[r2SCAN+rVV10] α-AlF3 (11-20), top Al atom (originally bonded to 5 F) carrying 2 NMe2 (the surface has 2 F fewer), 1.39 nm² cell (remark: a state may be metastable): Bader charge on Al = 2.60 e, total ligand charge by Bader partitioning = -1.54 e, outward relaxation of the Al atom = 0.04 Å, shortest Al-surface bond distance, d_min = 1.87 Å, number of surface atoms still bonded to the Al atom = 3